DFT results

ordered Sn0.75Ge0.25Te0.25S0.75Se, 2D form by PBEsol -> computed band gap 0.30 eV
ordered Sn0.25Ge0.25Si0.5O2 (space group P1, No. 1) by PBE -> computed band gap 2.92 eV